compound & space group & functional & average electron effective mass [mₑ] \\
\hline
Ruddlesden–Popper NaPrTiO4 & - & DFT-r2SCAN & 0.92 \\
Na3SmTm2O6 & C2/m & DFT-r2SCAN & 0.44 \\
RbKRhCl6 & P312 & r2SCAN+rVV10 & 14.00 \\
Cs3KNp2Te6 & C2/m & r2SCAN+rVV10 & 39.00 \\
SrGeI4 & C2/m & r2SCAN+rVV10 & 0.44 \\
CoGaRhO4 & P4122 & r2SCAN+U & 1.30 \\
Na2CeTiSe4 & P2/m & DFT-r2SCAN & 2.00 \\
C4H5N3O5 & Cmc21 & r2SCAN+rVV10 & 3.80 \\
CsRb2TcCl8 & P2/m & r2SCAN+rVV10 & 0.41 \\
KEuPSe4 & P21/m & r2SCAN+rVV10 & 1.10 \\
K2LiAlBi2 & Ibam & r2SCAN+rVV10 & 0.65 \\
C20H20I2N8 & P-1 & r2SCAN+rVV10 & 33.00 \\